Within r²SCAN, K$_{3}$Sr$_{2}$RhO$_{6}$ [C2/m, No. 12] is found to have a minimum rhodium–oxygen bond distance d$_{min}$ of 1.96 angstrom, a minimum strontium–oxygen bond distance d$_{min}$ of 2.47 angstrom and a minimum potassium–oxygen bond distance d$_{min}$ of 2.64 angstrom.